First-principles data

crystal & system & functional & remark & smallest bonded N–Al distance [Å] & longest N-Al bond distance [Å] & d(N–Si_ads) [Å] \\
\hline
clean AlN(10-10) & surface N atom (bonded to 3 Al, and to Si of the adsorbate; 0.1 Å above the adsorbate-free surface's top heavy atom) beside the adsorbed product of the step SiH3(NiPr2) → SiH3* + NiPr2*, surface coverage 1.08 nm⁻² & r²SCAN+rVV10 & the product may have lower forms & 1.93 & 1.96 & 1.72 \\